DFT results

the TiGe₂(10-10) surface [P6₂22, No. 180] was studied in r2SCAN, where its electron work function equals 3.98 eV.
Within r2SCAN, the NiTbSi₂(1 1 0) surface [Cmcm, No. 63] (nonmagnetic calculation) is found to have an electron work function of 3.26 eV.
Within r2SCAN, the Pd₃Si₂(1 1 2) surface [P2₁/m, No. 11] is found to have an electron work function of 4.94 eV.
the Sc₉ZnN₁₀(3 1 0) surface [P4/m, No. 83] was studied in r2SCAN, where its electron work function equals 4.25 eV.
Within r2SCAN, the Al₃Tc₃Hf₂Sc₄(11-20) surface [P-3m1, No. 164] is found to have an electron work function of 4.02 eV.
the ZnPd₂(1 0 5) surface [I4/mmm, No. 139] was studied in LDA, where its electron work function equals 5.09 eV.
Within r2SCAN+rVV10, the SnLi₃Ge₂(0 1 0) surface [Cmmm, No. 65] is found to have an electron work function of 3.79 eV.
Within PBEsol, the (10-10) surface of Y3AlSi5 [P-62m] is found to have an electron work function of 3.97 eV.